HSE06 hybrid DFT run on NaLi5(CO3)3 (Pm) finished: computed electronic band gap = 6.6 eV
HSE06 hybrid DFT run on ferroelectric KDP (KDP) finished: computed electronic band gap = 7.6 eV; vs expt.: KH2PO4 (I-42d): optical gap 7.0 eV (approximate one-photon absorption edge)
HSE06 hybrid DFT run on Y2BiGaO6 (Cmc21) finished: computed electronic band gap = 4.3 eV
HSE06 hybrid DFT run on Rb3Y4Sb3S12 (P-1) finished: computed electronic band gap = 2.5 eV